Q: What does r2SCAN ΔSCF on r2SCAN+rVV10 geometries give for a Cl atom (bonded to Hf of the surface; accepting an H bond from N) of reacted Cl2 (split into Cl (on Hf) and Cl (on N)) on aminated monoclinic HfO2(001), with 3.8 bridging NH2 and 3.8 bridging OH per nm² (coverage 0.95 per nm²) (remark: not checked against measurements; the surface is metastable, as it has a lower form; other products may be lower)?
A: The Cl 2p3/2 core-level shift with respect to Cl bound to another Cl in gaseous Cl2 is -5.76 eV, the initial-state contribution to the Cl 2p3/2 core-level shift relative to Cl bonded to Cl in gas-phase Cl2 is -3.80 eV and the ΔBE_final-state(Cl 2p3/2) relative to Cl bonded to Cl in Cl2(g) is -1.96 eV.